DFT results

Crystal & Symmetry & System & Functional & Result \\
\hline
triclinic La$_4$Te$_2$SeS$_5$ & P1 & - & PET-OMAD-S (machine-learned potential) & shear modulus (VRH average) 18.15 GPa; E$_{Hill}$ 48.41 GPa; maximum phonon frequency at Γ (simulation cell) 275.0 cm⁻¹; enthalpy of mixing ΔH$_{mix}$ from the P1 end members La$_4$Se$_3$S$_5$ and La$_4$Te$_3$S$_5$ 12.06 meV per atom; Poisson's ratio (Voigt–Reuss–Hill average) 0.334; polycrystalline longitudinal sound velocity 3.568 km s⁻¹ \\
orthorhombic magnesium indate & Imma & germanium substitutional on indium (6-fold site), on 1 of 8 sublattice sites & PBEsol & energy of substitution 0.16 eV \\